First-principles data

* L10 TiGa (P4/mmm, tetragonal): PET-OMAD-S (machine-learned potential) Voigt–Reuss–Hill shear modulus 61.32 GPa, Young's modulus E in the Hill approximation 156.0 GPa, elastic stiffness coefficient c11 175.6 GPa, elastic stiffness coefficient c12 71.55 GPa, elastic stiffness coefficient c13 87.46 GPa, elastic stiffness coefficient c33 185.0 GPa
* cubic Cs2TlBiBr6 (Fm-3m, cubic), (001)-plane biaxial strain: +1.5%: hybrid DFT (HSE06) calculated minimum direct energy gap 2.440 eV
* orthorhombic Sc4InN5 (Immm, orthorhombic), (010)-plane biaxial strain: +1.6%: DFT (PBE) calculated minimum direct energy gap 0.715 eV
* tetragonal HfZrGe2O8 (I-4, tetragonal): DFT (PBE) E_form -2.58 eV atom⁻¹
* rhombohedral ScY2InO6 (R3, rhombohedral): DFT (r2SCAN) mean atomic volume 13.3 Å3/atom
* orthorhombic MgCo2O3 (Cmc2_1, orthorhombic): rigid-ion Morse (force field) mean atomic volume 12.0 Å3/atom
* orthorhombic Sn2S3Se (Imm2, orthorhombic): HSE06@PBE calculated E_gap 1.45 eV
* monoclinic Sc5YN6 (C2/m, monoclinic): DFT (PBEsol) mean atomic volume 11.7 Å3/atom